Simulation summary

α-quartz SiO2 (space group P3221), F on O's site next to F on O's site, charge -1, spin 1/2, about C1 symmetry, nucleus: O with 2 Si at 1.60 to 1.61 Å, 3.31 Å from the atom with the most spin; PBEsol on HSE06 geometries (remark: this charge is never the stable one); a$_{iso}$(¹⁷O) -28.4 MHz; oxygen-17 anisotropic hyperfine constant b, defined by A∥ = a + 2b -1.93 MHz; ¹⁷O nuclear quadrupole coupling e²Qq/h -5.43 MHz; spin-up minus spin-down electron count in the atom's Voronoi cell 0.041 electrons